{"formula": "Ta2VN3", "sg": "P-62m, No. 189", "xc": "DFT-r2SCAN", "formation energy [eV atom⁻¹]": -1.31}
{"formula": "Y12Co35AuB24", "sg": "Cmmm, No. 65", "xc": "DFT-r2SCAN", "formation energy [eV atom⁻¹]": -0.39}
{"formula": "TlCoTe2", "sg": "P-3m1, No. 164", "xc": "r2SCAN+rVV10", "mass density [g/cm^3]": 8.54, "decomposition energy (negative if stable) [meV/atom]": 62, "atomization energy per atom [eV atom⁻¹]": 3.23, "DOS at the Fermi level [per eV per atom]": 0.28}
{"formula": "RbPSeS2", "sg": "Immm, No. 71", "xc": "r2SCAN+rVV10", "total magnetic moment per atom [μB per atom]": 0.00}
{"formula": "RaNbO3", "sg": "Cmcm, No. 63", "case": "no spin", "xc": "r2SCAN+rVV10", "mass density [g/cm^3]": 8.48, "atomization energy per atom [eV atom⁻¹]": 6.45, "DOS at the Fermi level [per eV per atom]": 0.25}
{"formula": "Ir2GaGe2", "sg": "P-4c2, No. 116", "case": "(102) surface plane", "xc": "DFT-r2SCAN", "surface energy [J m-2]": 0.83}
{"formula": "CsHf2OTe2", "sg": "P4/mmm, No. 123", "xc": "r2SCAN+rVV10", "total magnetic moment per atom [μB per atom]": 0.00}
{"formula": "Be2GaPN4", "sg": "I-42m, No. 121", "xc": "r2SCAN, harmonic", "r2SCAN frequency of the lowest optical mode at Γ (negative values denote imaginary frequencies) [cm-1]": 275, "r2SCAN maximum zone-center phonon frequency without the nonanalytic correction [cm-1]": 927, "r2SCAN frequency of the softest cell-doubling mode (imaginary shown as negative) [cm-1]": 173, "r2SCAN most negative phonon frequency (0 if no imaginary modes) [cm-1]": 0, "maximum phonon energy ħω_max (r²SCAN) [cm-1]": 1054, "average phonon frequency (r2SCAN) [cm-1]": 595}
{"formula": "KSi18C18H12Br", "sg": "P312", "xc": "DFT-r2SCAN", "formation energy [eV atom⁻¹]": -0.29}
{"formula": "PtIn", "sg": "C2/m, No. 12", "xc": "DFT-r2SCAN", "cell volume per atom [Å³ per atom]": 19.4}
{"formula": "Ho6MgBi2", "sg": "P-62m, No. 189", "xc": "DFT-r2SCAN", "mass density [g/cm^3]": 9.08}
{"formula": "MnSc2O4", "sg": "Fd-3m", "xc": "r2SCAN+U+rVV10", "maximum local magnetic moment [μB]": 4.11, "μ0M [T]": 0.00, "ferromagnetic stabilization energy relative to the lowest competing magnetic order [meV per magnetic atom]": -6}
{"formula": "CsY2Zr3N6", "sg": "P-3m1", "xc": "r2SCAN+rVV10", "shear modulus G [GPa]": 94, "elastic modulus [GPa]": 235}
{"formula": "Ga2HfO5", "sg": "Cmcm, No. 63", "xc": "DFT-r2SCAN", "total magnetic moment per atom [μB per atom]": 0.00}
{"formula": "Ba4AcAsS4", "sg": "I4/m, No. 87", "xc": "r2SCAN+rVV10", "total magnetic moment per atom [μB per atom]": 0.00}
{"formula": "Li3CuO3", "sg": "P4_2/mnm, No. 136", "xc": "r2SCAN+rVV10", "cell volume per atom [Å³ per atom]": 9.7}
{"formula": "ScAlZr2N2", "sg": "P63/mmc", "xc": "DFT-r2SCAN", "total magnetic moment per atom [μB per atom]": 0.00}
{"formula": "Y3Al", "sg": "Cmcm, No. 63", "xc": "DFT-r2SCAN", "shear modulus G [GPa]": 33, "elastic modulus [GPa]": 80}
{"formula": "CdAl2Se2S2", "sg": "R-3m, No. 166", "xc": "HSE06+D3", "calculated minimum direct band gap [eV]": 2.79, "calculated energy gap including spin-orbit interaction [eV]": 2.69, "mass density [g/cm^3]": 4.11, "decomposition energy (negative if stable) [meV/atom]": 95}
{"formula": "Cs3Al12O5N9", "sg": "P-42m", "xc": "DFT-HSE06", "calculated VBM–CBM gap [eV]": 0.00}
{"formula": "Ba2CaMoO6", "sg": "Fm-3m, No. 225", "xc": "the study of doping limits (r2SCAN, against HSE06's band edges)", "n-type dopability limit below the conduction-band minimum (CBM) [eV]": -0.87}
{"formula": "SiO(SO4)", "sg": "C2/c, No. 15", "xc": "DFT-HSE06", "calculated VBM–CBM gap [eV]": 7.47}
{"formula": "AuSbTe", "sg": "Pnma", "xc": "DFT-r2SCAN", "mass density [g/cm^3]": 8.47, "atomization energy per atom [eV atom⁻¹]": 2.84, "DOS at the Fermi level [per eV per atom]": 0.218}
{"formula": "Ta2O5", "sg": "I-4", "xc": "DFT-HSE06", "formation energy [eV atom⁻¹]": -2.94, "experiment": "Ta2O5 (β): formation enthalpy = -489 kcal/mol (powder, 298.15 K, combustion bomb calorimetry)"}